Simulation summary

According to EAM (force field), Co3Al (I4/mmm) has a bulk modulus B_0 of 177 GPa.
At the DFT (r2SCAN) level, As substituting for Si in Ti5Ge2Si (Fmmm) (1 in 4) shows an electronic DOS in a window of about ±0.4 eV centered on the Fermi energy of 0.993 states/eV per atom.
According to SevenNet-0 (machine-learned potential), a neutral H interstitial in Na2ThF6 (P321) (27-atom cell, from the pure elements) has a ΔE_f of 2.0 eV.
According to hybrid DFT (HSE06), Sr6Rh2Ag(11-20) (P-31m) (film thickness 3.7 Å) has a WF of 2.5 eV.
At the PBEsol+DMFT level, a neutral sulfur vacancy (site 4 of 4) in TaMoS4 (P1) (calculated in a cell of 36 atoms) shows a largest local d moment surviving at long times in the paramagnet of 0.153 μB and a maximum instantaneous local moment of a d shell of 1.763 μB.
According to rev-vdW-DF2, neutral lanthanum on the palladium site (site 1 of 3) in La2PtPd5 (Pbam) (32-atom supercell, elemental reference states) (remark: doubtful: it includes the strain energy of another functional's geometry) has a ΔE_f of 1.5 eV.
According to rev-vdW-DF2, the (100) surface of Sr2InSn (P21/m) (18.7 Å film) has a calculated energy band gap of 0.0 eV.
According to DFT (r2SCAN), a cadmium-for-tin substitution (10-fold site) in In3Au3PdSn2 (P3m1) (1 of 8 replaced) (remark: doubtful) has a substitution energy of -0.3 eV.
At the DFT (r2SCAN) level, La5RuSe4(110) (I4/m) (film thickness 13.4 Å) shows an average nearest-neighbor distance of 2.845 angstrom, a slab thickness d between the centres of the outermost atoms of 12.17 angstrom and a shortest interatomic distance of 2.382 angstrom.
According to mBEEF, an indium-for-lithium substitution in LiLa2FeO6 (R-3) (1 of 4 replaced) (remark: not the ground state) has a calculated max. energy gap near E_F of 0.733 eV and a calculated ε(lowest unoccupied) − ε(highest occupied) of 0.000 eV.
According to r²SCAN+rVV10, HfCo6Si6 (P6/mmm) has a formation enthalpy of -0.5 eV per atom.
At the r²SCAN+D3(BJ)-ATM level, ordered GaP0.4Sb0.6(010) (Imm2) (film thickness 10.3 Å) shows an ionization energy of 4.9 eV.
At the PET-MAD-S 1.6 (machine-learned potential) level, La2AgCu (Pmn21) (remark: doubtful: it relaxed to a cell whose proportions differ from the given one's by over 8%) shows a formation enthalpy of -0.2 eV per atom.
At the rev-vdW-DF2 level, GeS (P63mc) shows an electronic DOS in a window of about ±0.2 eV centered on the Fermi energy of 0.072 states/eV per atom.
According to r²SCAN+SOC, an antimony-for-bismuth substitution (site 1 of 2) in a sheet of SnGeBi4Te8 (dopant: Sb, 12.5%) has an EA of 4.8 eV.
According to DFT (PBEsol), a cadmium-for-indium substitution in SrIr2In2 (I4/mmm) (1 of 10 replaced) has a substitution energy of 0.5 eV.